First-principles data

An O atom (bonded to 3 In and 1 Zn; 3.47 Å from the defect) at an O vacancy holding one H (charge -1; as H on metal; the missing O was bonded to 2 In and 2 Zn; nearest metals Zn at 1.8 Å, In at 2.1 Å, Zn at 2.1 Å, In at 2.4 Å and Ga at 3.3 Å) in a-InGaZnO4 model prepared by cooling at 270 K/ps was studied in r2SCAN (remark: such values missed their lab check; a learned potential made the glass; it may ionize in a larger cell; metals trap two of the electrons, and in HSE06 such forms are almost never as stable as charge +1), where its electric quadrupole coupling constant C_Q of the O-17 nucleus equals 3.66 MHz and its ηQ equals 0.54.